PET-OMat-S (machine-learned potential) predicts that Ti₂Pt₂InSb (I4̄2d) has a volume of 20.2 Å³ per atom.